DFT results

DFT (PBEsol) run on tetragonal IrZr₂ (I4/mcm, No. 140) (remark: without LO-TO splitting) finished: highest-frequency Γ mode without LO–TO splitting = 209 cm⁻¹
HSE06+D3 run on orthorhombic BrCl (bromine monochloride) (Cmcm, No. 63), +1% equibiaxial strain in (100) finished: frequency of the lowest Γ-point optical mode (negative values denote imaginary frequencies) = -133.0 cm⁻¹
mBEEF run on orthorhombic Ir₅Ta (Cmmm, No. 65), +1.5% equibiaxial strain in (001) finished: near-Fermi-level density of states (DOS, window half-width ≈ 0.2 eV) = 0.593 states/eV per atom, strain energy = 12.80 meV atom⁻¹, mean in-plane stress σ_∥ (positive = tensile) = 9.549 GPa
DFT (PBEsol) run on BeCdHgSe3 (P3m1), on the lattice of BeCdHgS3 finished: calculated band gap = 0.51 eV